First-principles data

Q: What does PBEsol+D3(BJ) give for ordered Si1.5Ge0.5C (I-4m2)?
A: The density of states within about 0.4 eV of the Fermi level is 0.177 states/eV per atom.

Task: estimate the DFT-PBE result for MoVS4 (P-1).
Answer: density of states within about 0.4 eV of the Fermi level 0.542 states/eV per atom

Q: What does DFT-PBE give for Si2GeC (P-4m2)?
A: The density of states within about 0.4 eV of the Fermi level is 0.147 states/eV per atom.

Task: estimate the DFT-PBEsol result for Pt_{Ru} in Al2CoRu (I4/mmm) (x_Pt = 12.5%) (remark: doubtful).
Answer: density of states within about 0.4 eV of the Fermi level 0.411 states/eV per atom